DFT results

crystal; symmetry; theory; highest spin moment in any atom-centred sphere [μB]
trigonal Sr3Ga2TaO9; P-3m1; r2SCAN meta-GGA; 0.26